When hexagonal AsBaRb (P-62m) is calculated with r2SCAN meta-GGA, the harmonic average of the effective mass of holes over crystal directions is 0.407 m_0, the shear modulus (VRH average) is 6.66 GPa, the aggregate Young's modulus Y (VRH) is 18.35 GPa, the elastic tensor component C11 is 33.65 GPa and the elastic tensor component C12 is 27.61 GPa.
When tetragonal Co2Ge2U (I4/mmm) is calculated with PBEsol+SOC (remark: doubtful: the cells may be in different spin or electronic states, so their differences needn't come from the stated change), the density of states N(E) averaged over approximately EF ± 0.2 eV is 2.453 states/eV per atom and the max. atomic spin moment ms is 0.047 μB.
When monoclinic Cl4Hf (P2/c) is calculated with rev-vdW-DF2, the shortest Cl nearest-neighbour distance is 2.313 angstrom and the longest Cl bond length in the first coordination shell is 2.654 angstrom.
When hexagonal Cl3Pu (P6_3/mmc) is calculated with SevenNet-l3i5 (machine-learned potential), the lowest zone-center optical phonon frequency (negative if imaginary) is 26.89 cm-1.
When rhombohedral Mg2S3TeZn2 (R3m) (in the Mg2Cd2S3Te lattice) is calculated with MACE-MPA-0+D3(BJ) (machine-learned potential), the elastic tensor component C44 is 15.97 GPa, the Poisson's ratio from the Hill-averaged bulk and shear moduli is 0.228, the polycrystalline longitudinal sound velocity is 4.066 km/s, the transverse wave speed cT in a polycrystalline solid is 2.413 km/s and the θD from elastic constants is 267.1 K.
We ran rev-vdW-DF2 on rhombohedral Hf2PtS6 (R-3) and found that its incompressibility is 36 GPa.
When tetragonal FeMnNi6 (P4/mmm) is calculated with MEAM (force field), the elastic tensor component C44 is 101.0 GPa, the Poisson's ratio from the Hill-averaged bulk and shear moduli is 0.302, the polycrystalline longitudinal sound velocity is 5.829 km/s, the transverse wave speed cT in a polycrystalline solid is 3.102 km/s and the θD from elastic constants is 460.4 K.
When NaGaCl3Br (Cm) (-3.6% uniaxial strain along [010]) is calculated with DFT (PBEsol), the elastic strain energy is 2.085 meV per atom and the applied uniaxial stress (σ > 0 for tension) is -0.374 GPa.
When tetragonal Mg (I4/mmm) is calculated with PET-OMat-S (machine-learned potential), the elastic tensor component C11 is 29.23 GPa, the elastic tensor component C12 is 36.25 GPa, the elastic tensor component C13 is 33.87 GPa, the elastic tensor component C33 is 44.29 GPa and the elastic tensor component C44 is 31.43 GPa.
We ran PBEsol0 on tetragonal AuGa4InSe8 (P-42m) and found that its calculated smallest direct gap is 1.701 eV.
When monoclinic Fe3Ni4Pt (C2/m) (under biaxial strain of -4.5% in the (010) plane, other dimensions fixed) is calculated with DFT (PBEsol), the avg. NN distance rNN is 2.360 angstrom, the shortest Fe nearest-neighbour distance is 2.341 angstrom and the longest Fe bond length in the first coordination shell is 2.520 angstrom.
We ran r2SCAN meta-GGA on monoclinic GaIn3S4Te2 (Cm) (P = 6 GPa) and found that its atomic volume is 25 Å³/atom.
We ran DFT (PBEsol) on hexagonal BiLi3 (P6_3/mmc) and found that its atomic volume is 21 Å³/atom.
When cubic Al2OY6 (Fm-3m) is calculated with DFT-LDA, the heat of formation is -0.9 eV per atom.
When rhombohedral GaInMgO4 (R3m) ((0001) biaxial strain, ε = -0.8%) is calculated with revTPSS (remark: doubtful), the harmonic average of the effective mass of holes over crystal directions is 2.691 m_0.
When orthorhombic BaCaCdSb2 (Cmc2_1) (+2% [100] uniaxial strain) is calculated with r2SCAN meta-GGA, the atomic volume is 34 Å³/atom.